MoWNb₆ in Amm2, orthorhombic by DFT-r2SCAN => lightness (L*) 80, color coordinate a* 1, CIELAB b* (+ yellow, − blue) -1, C* value in CIELAB color space 1
Ga₄AgPt₃La₂ in P4̄m2, tetragonal by DFT-r2SCAN => mean atomic volume 20 Å3/atom
BiIn₂Ca₈ in Immm, orthorhombic by DFT-r2SCAN => μ_0M_s 0.050 T, spin polarisation P(EF) -16 %
TaPdF₆ in I4/mmm, tetragonal by r²SCAN shifted to the HSE06 gap => RI at 589 nm (polarization ⊥ c) 1.48, refractive index at 589 nm for light polarized along c 1.49
Zn₃PtIr₂Y₃ in P6̄2m, hexagonal by DFT-r2SCAN => mean atomic volume 19 Å3/atom
InY₄Ge₃ in Pmm2, orthorhombic by DFT-r2SCAN => Y 4d partial density of states at the Fermi level per eV per Y atom 0.79, In 5s partial density of states at the Fermi level per eV per In atom 0.012, In 5p partial density of states at the Fermi level per eV per In atom 0.30, Ge 4s partial density of states at the Fermi level per eV per Ge atom 0.007, Ge 4p partial density of states at the Fermi level per eV per Ge atom 0.18
CrMn₃MgO₈ in Cm, monoclinic by r²SCAN+U => net spin moment 0.0 μB/atom
Na2BePH in P21/m by DFT-HSE06 => theoretical direct band gap 2.66 eV, bandgap calculated with spin–orbit coupling (SOC) 2.51 eV
In₈Pd₃Sr₃ in Immm, orthorhombic by DFT-r2SCAN => bare intraband plasma frequency ħω_p 3.41 eV, smallest principal value of unscreened ħω_p 3.06 eV, energy of the lowest plasmon mode 11.20 eV, plasmonic figure of merit −ε′/ε″ at 633 nm 0.18, solar-weighted absorptance of an optically thick sample 40 %, T_vis of a 10 nm film 23 %
Sr2Hf7O16 in R-3 by DFT-r2SCAN => bulk modulus K 197 GPa
Sr2Mg12Pt7 in P-6 by DFT-r2SCAN => ΔEf -0.8 eV/atom
Zr₂MgNa₂Te₆ in C2/m, monoclinic by r²SCAN+rVV10 => magnitude of CQ(Mg) 1.71 MHz, highest Mg NQR frequency 0.499 MHz, EFG tensor eigenvalue Vzz for Zr -2.01 ×10²¹ V/m², Zr quadrupolar asymmetry parameter ηQ 0.23, magnitude of CQ(Zr) 8.55 MHz, highest Zr NQR frequency 2.54 MHz
Mo₂NbB₄ in Immm, orthorhombic by DFT-r2SCAN => DOS at the Fermi level 0.34 per eV per atom
SbP₅ in P2₁/m, monoclinic by DFT-r2SCAN => average Bader volume per Sb atom 25.3 Å3, average Bader volume per P atom 20.8 Å3
BiAsO₄ in I4₁/a, tetragonal by DFT-r2SCAN => electron effective mass m* 0.60 m_e
CuPdZr in I4mm, tetragonal by DFT-r2SCAN => shear modulus 54.1 GPa, Young modulus 145 GPa, ν 0.34, ρ_calc 8.87 g/cm^3, bulk modulus B 152 GPa, universal anisotropy factor AU 1.5